Q: What does r2SCAN+rVV10 give for the (1 0 0) CaCo2B2N surface [I4/mmm, No. 139] (6.9-Å-thick slab)?
A: The work function is 3.86 eV.

Task: estimate the rVV10+SOC result for a nanosheet of PuBr3 [Cmcm, No. 63] (1L nanosheet) (remark: doubtful).
Answer: work function 5.56 eV

Q: What does DFT (r2SCAN) give for the (1 0 0) Ni7In3 surface [C2/m, No. 12] (13.0-Å-thick slab)?
A: The work function is 4.38 eV.

Task: estimate the DFT (LDA) result for a nanosheet of TaSnPt2Se8 [Pm, No. 6] (N = 2 layers).
Answer: work function 5.26 eV

Q: What does DFT-PBEsol give for a (110)-oriented film of Ca5PdAu4 (~8 Å thick)?
A: The work function is 2.95 eV.

Task: estimate the DFT-PBEsol result for the (101) surface of Sc5Ru4Rh [P4/mmm] (9.3 Å film).
Answer: work function 3.64 eV

Task: estimate the hybrid DFT (HSE06) result for the (10-10) InBiO2 surface [P63/mmc, No. 194] (5.8-Å-thick slab).
Answer: work function 3.76 eV

Q: What does WC give for the (11-20) Co4PdNi surface [P-6m2, No. 187] (7.6-Å-thick slab)?
A: The work function is 4.21 eV.